Computed values

According to r2SCAN+rVV10, KPtTe2 in C2/m has a net magnetization of 0.00 μB per atom.
At the PBE level, Cs4Pb4Sn5 in I4mm shows a formation energy per atom of -0.23 eV atom⁻¹.
At the PBE level, AgPbF6 in P-1 shows a volume per atom of 17.8 Å³ per atom.
According to PBE, HoTl in Pm-3m (remark: 4f moments left out) has a net magnetization of 0.00 μB per atom.